DFT results

α-cristobalite SiO2(101) with 4.9 single silanols per nm², reaction O-Mn(C5H5)* + H2S → O-Mn(SH)* + CpH (co-reactant's ligand exchange; following O-H* + MnCp2 → O-Mn(C5H5)* + CpH; the grafted Mn is bonded to one O and one OH of the surface), 1.63 nm² cell by transition-state theory on r2SCAN+rVV10 (remark: this method missed its lab check on barriers; the reference surface isn't in its lowest form; the reference surface relaxed to a lower form) => log10 of the rate of crossing the barrier in s⁻¹ (from the gas at 1 Torr, per free site, 100 °C) 4.3, log10 of the rate of crossing the barrier in s⁻¹ (from the gas at 1 Torr, per free site, 200 °C) 3.8, log10 of the rate of crossing the barrier in s⁻¹ (from the gas at 1 Torr, per free site, 300 °C) 3.5, log10 of the rate of crossing the barrier in s⁻¹ (from the gas at 1 Torr, per free site, 400 °C) 3.3, log10 of the rate constant of crossing the barrier in s⁻¹ (from the adsorbed state, 100 °C) 8.2, log10 of the rate constant of crossing the barrier in s⁻¹ (from the adsorbed state, 200 °C) 9.0